Computed values

orthorhombic TiGe (space group Cmcm) / PBEsol+DMFT / largest local d moment surviving at long times in the paramagnet: 0.080 μ_B / maximum short-time (τ = 0) d-shell moment: 1.559 μ_B / QP mass enhancement: 1.141
1T-NbTe₂ / PBEsol+DMFT / largest local d moment surviving at long times in the paramagnet: 0.205 μ_B / maximum short-time (τ = 0) d-shell moment: 1.774 μ_B / QP mass enhancement: 1.151
trigonal Hf₂MoSiC₄ (space group P3m1) / PBEsol+DMFT / largest local d moment surviving at long times in the paramagnet: 0.194 μ_B / maximum short-time (τ = 0) d-shell moment: 1.731 μ_B / QP mass enhancement: 1.135
ZrWNb2N4 (space group P3m1) / PBEsol+DMFT / largest local d moment surviving at long times in the paramagnet: 0.071 μ_B / maximum short-time (τ = 0) d-shell moment: 1.576 μ_B / QP mass enhancement: 1.024
orthorhombic TiIrPtFe (space group Pmmm) / PBEsol+DMFT / largest local d moment surviving at long times in the paramagnet: 1.901 μ_B / maximum short-time (τ = 0) d-shell moment: 2.409 μ_B / QP mass enhancement: 3.668
L12 TiIr₃ (space group Pm3̄m) / PBEsol+DMFT / largest local d moment surviving at long times in the paramagnet: 0.061 μ_B / maximum short-time (τ = 0) d-shell moment: 1.565 μ_B / QP mass enhancement: 1.015
NbAu2 (space group P6/mmm), at 4 GPa / PBEsol+DMFT / largest local d moment surviving at long times in the paramagnet: 0.081 μ_B / maximum short-time (τ = 0) d-shell moment: 1.766 μ_B / QP mass enhancement: 1.111
hexagonal Hf₃NbC₂N₂ (space group P6̄m2), keeping the Hf₃ZrC₂N₂ lattice / PBEsol+DMFT / largest local d moment surviving at long times in the paramagnet: 0.037 μ_B / maximum short-time (τ = 0) d-shell moment: 1.592 μ_B / QP mass enhancement: 1.025
tetragonal TaTiCrRu (space group P4mm) / PBEsol+DMFT / largest local d moment surviving at long times in the paramagnet: 0.457 μ_B / maximum short-time (τ = 0) d-shell moment: 1.993 μ_B / QP mass enhancement: 1.326
monoclinic Co₂NiSi₃P₆ (space group C2), -1.2% equibiaxial strain in (010) / PBEsol+DMFT / largest local d moment surviving at long times in the paramagnet: 0.262 μ_B / maximum short-time (τ = 0) d-shell moment: 1.413 μ_B / QP mass enhancement: 1.332
tetragonal LiIn₃Mn₄Sn₄ (space group I4mm) / PBEsol+DMFT / largest local d moment surviving at long times in the paramagnet: 3.429 μ_B / maximum short-time (τ = 0) d-shell moment: 3.589 μ_B
TiW3 (space group Immm) / PBEsol+DMFT / largest local d moment surviving at long times in the paramagnet: 0.104 μ_B / maximum short-time (τ = 0) d-shell moment: 1.584 μ_B / QP mass enhancement: 1.050
Ba2CoZnN (space group P4/mmm) / PBEsol+DMFT / largest local d moment surviving at long times in the paramagnet: 0.313 μ_B / maximum short-time (τ = 0) d-shell moment: 1.507 μ_B / QP mass enhancement: 1.310
trigonal W₂Mo₂S₇Se (space group P3m1), -0.75% equibiaxial strain in (0001) / PBEsol+DMFT / largest local d moment surviving at long times in the paramagnet: 0.000 μ_B / maximum short-time (τ = 0) d-shell moment: 1.733 μ_B
tetragonal ScTiCu (space group P4/nmm) / PBEsol+DMFT / largest local d moment surviving at long times in the paramagnet: 0.155 μ_B / maximum short-time (τ = 0) d-shell moment: 1.680 μ_B / QP mass enhancement: 1.065
IrRu (space group Pmmn) / PBEsol+DMFT / largest local d moment surviving at long times in the paramagnet: 0.100 μ_B / maximum short-time (τ = 0) d-shell moment: 1.581 μ_B / QP mass enhancement: 1.113
orthorhombic Co₄GaSn₃ (space group Pmmm) / PBEsol+DMFT / largest local d moment surviving at long times in the paramagnet: 0.397 μ_B / maximum short-time (τ = 0) d-shell moment: 1.388 μ_B / QP mass enhancement: 1.711
tetragonal Zr₂TiSn (space group P4/mmm) / PBEsol+DMFT / largest local d moment surviving at long times in the paramagnet: 0.370 μ_B / maximum short-time (τ = 0) d-shell moment: 1.679 μ_B / QP mass enhancement: 1.128
monoclinic SrNbP₂O₈ (space group C2/m) / PBEsol+DMFT / largest local d moment surviving at long times in the paramagnet: 0.936 μ_B / maximum short-time (τ = 0) d-shell moment: 1.493 μ_B
orthorhombic Cr₃Co₆In₂Ga (space group Immm) / PBEsol+DMFT / largest local d moment surviving at long times in the paramagnet: 3.055 μ_B / maximum short-time (τ = 0) d-shell moment: 3.416 μ_B
cubic CoPd₇ (space group Fm3̄m) / PBEsol+DMFT / largest local d moment surviving at long times in the paramagnet: 1.942 μ_B / maximum short-time (τ = 0) d-shell moment: 2.014 μ_B
monoclinic Sr₂CrNbO₆ (space group C2/m), under 6 GPa pressure / PBEsol+DMFT (remark: not the ground state) / largest local d moment surviving at long times in the paramagnet: 2.859 μ_B / maximum short-time (τ = 0) d-shell moment: 3.024 μ_B
TaZr3Ti2N6 (space group P-3m1) / PBEsol+DMFT / largest local d moment surviving at long times in the paramagnet: 0.098 μ_B / maximum short-time (τ = 0) d-shell moment: 1.413 μ_B / QP mass enhancement: 1.079
tetragonal TiNiGa (space group I4mm) / PBEsol+DMFT / largest local d moment surviving at long times in the paramagnet: 0.280 μ_B / maximum short-time (τ = 0) d-shell moment: 1.648 μ_B / QP mass enhancement: 1.310